Computed values

DFT (r2SCAN) run on Hf2 Mg1 N4 Ti1 (P3121, trigonal) finished: volume = 10.8 Å³ per atom
DFT (r2SCAN) run on Al15 Cu4 Li13 Mg1 S25 Se7 (P1, triclinic) finished: volume = 20.0 Å³ per atom